Q: What does GW (G0W0@r2SCAN) give for a neutral O interstitial in Ba3OS2 [P-3m1] (24-atom cell)?
A: The calculated largest eigenvalue gap in the neighborhood of the Fermi level is 3.253 eV and the calculated E_LUMO − E_HOMO is 3.253 eV.

Q: What does HSE06+D3(BJ) give for iodine substituting for tellurium in ordered W0.5Mo0.5S1.5Te0.5 [R3m, No. 160] (substitution level 1/4)?
A: The calculated largest eigenvalue gap in the neighborhood of the Fermi level is 0.728 eV and the calculated E_LUMO − E_HOMO is 0.000 eV.

Task: estimate the HSE06 result for rubidium substituting for cesium in CsAuH3 [I4/mmm, No. 139] (substitution level 1/6).
Answer: calculated largest eigenvalue gap in the neighborhood of the Fermi level 3.637 eV and calculated E_LUMO − E_HOMO 3.637 eV

Task: estimate the HSE06+D3 result for sulfur substituting for selenium in NbSeI3 [C2/c, No. 15] (substitution level 1/8).
Answer: calculated largest eigenvalue gap in the neighborhood of the Fermi level 1.586 eV and calculated E_LUMO − E_HOMO 1.586 eV